* an O vacancy with added Cl near the interface of amorphous HfO2 on amorphous InGa3Zn2O8, 0.2 Å into the amorphous HfO2 from interface 1: hybrid DFT (HSE06) (remark: one site in one model; shallow levels aren't counted) equilibrium charge state over the entire bandgap of amorphous InGa$_3$Zn$_2$O$_8$ 1 e